Computed values

HSE06 ΔSCF on r2SCAN+rVV10 geometries predicts that a surface Al atom (bonded to 5 O, and to N of the adsorbate; 0.9 Å below the adsorbate-free surface's top heavy atom) beside reacted SiMe3(NMe2) (split into C4H12NSi (on Al and O) and CH3 (on Al)) on bare amorphous Al2O3 (coverage 0.90 per nm²) (remark: its lab check passed, but had no case like this; one small patch, and a learned potential made the glass; other products may be lower) has an Al 2p3/2 CLS relative to the substrate component of 0.22 eV.